Simulation summary

crystal; system; functional; average Bader charge per O atom [e]
polar orthorhombic (Pca21) Hf0.5Zr0.5O2 with uncompensated vacancies on 1.56% of the O sites; (111) film at -2% biaxial strain, one quasi-random Hf16Zr16O63 cell; r²SCAN+rVV10; -1.35
terbium-doped ZrO₂, monoclinic P21/c polymorph, 6.25% cation-site substitution, 1.56% of O sites vacant as compensation; fully relaxed Zr₃₀Tb₂O₆₃ supercell, one special quasi-random structure; r²SCAN+rVV10; -1.34